First-principles data

Co₄NiCu in P3m1, #156, (112̄0) surface, 3.7 Å film | SOGGA | workfunction: 4.48 eV
cotunnite HfO₂ | DFT (r2SCAN) | formation enthalpy: -3.81 eV atom⁻¹ [measured: HfO2 (monoclinic, P21/c): formation enthalpy = -1117.6 kJ/mol (298 K, combustion calorimetry)]
HfZrAsP in R3m, #160, (112̄0) surface, 3.7 Å film | DFT (r2SCAN) | workfunction: 4.46 eV
ThIrSi₃ in I4mm, #107, (100) surface, 4.2 Å film | HSEsol | workfunction: 4.56 eV
ZnInF₆ in R3̄, #148, (112̄0) surface, 10.5 Å film | r2SCAN+rVV10+SOC (remark: doubtful: it includes the strain energy of another functional's geometry) | surface energy σ: 0.71 J/m2
Ba₂Pd₆SiP in R3̄m, #166, neutral Ba vacancy, 30-atom cell, from the pure elements | PET-MAD-S 1.6 (machine-learned potential) | defect formation energy: 3.88 eV
Rh₃Zn₂Sb in P3̄m1, #164, (112̄0) surface, 4.3 Å film | PET-OMAD-S (machine-learned potential) | surface energy σ: 1.36 J/m2
MgCd4SeTe4 in Cm, (010) surface, 4.5 Å film | TM | ionization energy: 5.63 eV
NbIr, (101) film, about 9 Å thick, with Ta for the outermost Nb | hybrid DFT (HSE06) | density of electronic states g(E) within roughly 0.2 eV on either side of the Fermi level: 0.634 states/eV per atom
Sc₈C₂O in C2/m, #12, neutral C vacancy, 33-atom cell | DFT (r2SCAN) | average outward displacement of the defect's nearest neighbors: 0.085 Å | maximum displacement of a host atom from its unrelaxed position: 0.122 Å
SrBiBS₄ in C2/m, #12 | r2SCAN+D3(BJ)-ATM+SOC | effective mass of electrons: 0.71 m0
Mn2FeB2 in P4/mbm, (101) surface, 6.4 Å film | DFT (r2SCAN) | density of electronic states g(E) within roughly 0.2 eV on either side of the Fermi level: 0.543 states/eV per atom | degree of spin polarisation around E_F: -5.78 % | largest on-site spin moment: 3.579 μB
TiRhPtAu in I4̄m2, #119, (100) surface, 9.9 Å film | DFT (r2SCAN) | mean NN distance: 2.695 Å | slab thickness between the outermost nuclei: 8.319 Å | minimum atomic pair distance r_min: 2.622 Å
Li₃TaO₄ in C2/m, #12, (010) surface, 6.1 Å film | DFT (PBEsol) | electron affinity: 2.48 eV
CuPt-ordered In₂PAs, (112̄0) surface, 8.5 Å film | HSE06@PBE | electron affinity: 3.79 eV
BaSr₂Zn in P4mm, #99, neutral Ba-on-Sr antisite (12-fold site), 32-atom cell | DFT (r2SCAN) | average outward displacement of the defect's nearest neighbors: 0.028 Å | maximum displacement of a host atom from its unrelaxed position: 0.042 Å
Ca₃Pt₂Ga₄ in C2/m, #12, Al incorporated on the Pt sublattice, 1 in 6 | DFT (PBEsol) | ΔE_sub: 1.49 eV
Ru3Co2NiCu2 in C222, Au substituting for Co (site 2 of 2), 1 in 8 | DFT (PBEsol) | density of electronic states g(E) within roughly 0.4 eV on either side of the Fermi level: 1.312 states/eV per atom | degree of spin polarisation around E_F: -15.00 % | net spin magnetic moment per cell: 10.29 μB | largest on-site spin moment: 1.129 μB
PtSbSe in P3m1, #156, Mo incorporated on the Sb sublattice, 1 in 9 | TM (remark: doubtful: it includes the strain energy of another functional's geometry) | ΔE_sub: 1.25 eV
Ca6AgGa5 in Cmmm, (010) surface, 15.3 Å film | hybrid DFT (HSE06) (remark: doubtful: the cells may differ in a second way, such as a distortion that only some of them made, so their differences needn't come from the stated change) | workfunction: 3.19 eV
Cr₂ZnC in R3̄m, #166, (112̄0) surface, 8.4 Å film | N12 | workfunction: 3.41 eV
La3AuGa2 in P4/mmm, (110) surface, 7.9 Å film | DFT (r2SCAN) | surface energy σ: 0.87 J/m2
MgCu₂SnSe₄ in I4̄, #82, Bi incorporated on the Sn sublattice, 1 in 4 | r2SCAN+rVV10 | ΔE_sub: 1.02 eV
YAuAgIn in F4̄3m, #216, (110) surface, 7.3 Å film | hybrid DFT (HSE06) | density of electronic states g(E) within roughly 0.2 eV on either side of the Fermi level: 0.549 states/eV per atom
SnSi₈C in R3m, #160, (112̄0) surface, 5.6 Å film | DFT (PBEsol) | surface energy σ: 0.82 J/m2
Mg₂Hg₄MnZnTe₈ in I4̄2m, #121 | BEEF-vdW | largest on-site spin moment: 4.254 μB
Ga₄TeSeS₂ in Pm, #6 | PET-OMat-S+D3(BJ) (machine-learned potential) (remark: without LO-TO splitting) | top zone-centre optical mode: 329 cm-1
In₈Se, (100) film, about 11 Å thick, with Fe for the outermost In | DFT (PBEsol) | workfunction: 4.36 eV
Ni3In in Pm-3m, Ru substituting for In, 1 in 8 | DFT (r2SCAN) (remark: doubtful: it includes the strain energy of another functional's geometry) | ΔE_sub: 0.63 eV
In₄PAs₃ in Pmn2₁, #31, (100) surface, 10.7 Å film | HISS | ionization energy: 5.57 eV
HgIn₄P₄S in R3m, #160, As incorporated on the S sublattice, 1 in 4 | DFT (PBEsol) (remark: doubtful) | net spin magnetic moment per cell: 0.481 μB | largest on-site spin moment: 0.102 μB
CaLa₄Ag₅ in P4/mmm, #123, (110) surface, 5.2 Å film | hybrid DFT (HSE06) (remark: doubtful: it includes the strain energy of another functional's geometry) | surface energy σ: 0.75 J/m2